First-principles data

an isolated system of one neutral gallium atom and one neutral silver atom (lowest electronic state found, unrestricted calculation) was studied in scalar-relativistic CCSD(T) (remark: unlike r2SCAN's), where its net number of unpaired spins (1.3 Å apart) equals 0.00.